{"compound": "hydroxylated (101) face of α-cristobalite (SiO₂) bearing 4.9 Q³ silanols per nm²", "system": "etch step (*NH)SiF(CH3)2 + HF(g) + NH3(g) → *NH2 + NH3(g) + SiF2(CH3)2(g) (HF breaking the last Si-N back bond, with NH3 as the proton's relay), computational cell spanning 1.63 nm² in the surface plane", "method": "r2SCAN+rVV10", "change in the cell's outward dipole (after the step, with any gaseous product gone, from the surface before the step) [e Å]": -0.26}
{"compound": "(2×1)-reconstructed Ge(100) surface with each dimer atom capped by a single H", "system": "etch step (*Ge)GeF3 + HF(g) + NH3(g) → *GeH + GeF4(g) + NH3(g) (HF breaking the last Ge-Ge back bond, with NH3 as the proton's relay; once the site has reacted with 2 HF), computational cell spanning 1.28 nm² in the surface plane", "method": "r2SCAN+rVV10", "remark": "may include the relief of strain in an etched pit", "change in the cell's outward dipole (after the step, with any gaseous product gone, from the surface before the step) [e Å]": 0.38}
{"compound": "Si(110):H (1 H per top Si)", "system": "etch step H(g) → H (on the site's neighbour Si), with the surface's Si-Si parted (the first reaction of H• near the Si-Si chain bond of (*Si)(*SiH)2SiH), computational cell spanning 1.25 nm² in the surface plane", "method": "r2SCAN+rVV10", "change in the cell's outward dipole (with the products adsorbed, from the surface before the step) [e Å]": -0.03}
{"compound": "otherwise clean AlN(11-20)", "system": "reaction H2O(g) + C2H5* → OH* + C2H6(g) (exchange with a surface group; the molecule's H atom bonds to the surface group's C atom, and the rest of the molecule stays on the surface) at a surface Al atom, a neighbouring N bears H, 1.07 nm² cell", "method": "r2SCAN+rVV10", "change in the cell's outward dipole (after the step, with any gaseous product gone, from the surface before the step) [e Å]": -0.06}